First-principles data

[PBE] ordered LiCaSb0.5As0.5 (#25): N(E) within ~0.4 eV of EF = 0.203 states/eV per atom
[r²SCAN] TaV4Mo (#216), neutral vanadium-on-Ta antisite, 24 atoms/cell: N(E) within ~0.4 eV of EF = 0.590 states/eV per atom
[PBE] NbSiC2 (P63mc), P substituting for C (next to 1 Nb and 3 Si), 1 in 16: N(E) within ~0.4 eV of EF = 0.392 states/eV per atom
[PBE] L21 LaAg2In: N(E) within ~0.4 eV of EF = 0.468 states/eV per atom
[LDA] CuPt (#123) (remark: doubtful): N(E) within ~0.4 eV of EF = 0.814 states/eV per atom
[PW91] ordered TaAs0.5P0.5 (#187): N(E) within ~0.4 eV of EF = 0.178 states/eV per atom
[PBE] SrHfRu2Si2 (#99), neutral Va_Hf, 24 atoms/cell: N(E) within ~0.4 eV of EF = 0.597 states/eV per atom
[PBE] Hf2ZrGa (Pmm2): N(E) within ~0.4 eV of EF = 0.951 states/eV per atom
[PBE] Ru3Sb (#221): N(E) within ~0.4 eV of EF = 1.590 states/eV per atom
[PBEsol] Nb3S3TeSe2, two-dimensional crystal (remark: doubtful: the average over energy may be far from the value at the Fermi level itself, and can even change the other way): N(E) within ~0.4 eV of EF = 0.714 states/eV per atom
[PBEsol] IrSn2 (Fm-3m), Pt substituting for Ir, 25% Pt (remark: doubtful): N(E) within ~0.4 eV of EF = 0.336 states/eV per atom
[PBE] MoRu (#187), neutral Va_Ru, 36 atoms/cell: N(E) within ~0.4 eV of EF = 0.965 states/eV per atom
[PBE] AuAl (#11), (010) slab, 3.5 Å thick (remark: doubtful): N(E) within ~0.4 eV of EF = 0.422 states/eV per atom
[PBE] ordered Ba0.5Sr0.5HfPt2Bi2 (#160): N(E) within ~0.4 eV of EF = 0.273 states/eV per atom
[SCAN] Ta2NbSi6 (#21), Al_Si (next to 3 Nb, 9 Si and 2 Ta), 16.7% Al-doped: N(E) within ~0.4 eV of EF = 0.244 states/eV per atom
[PBE] Ti3Ni3BSi2 (P-62m): N(E) within ~0.4 eV of EF = 0.843 states/eV per atom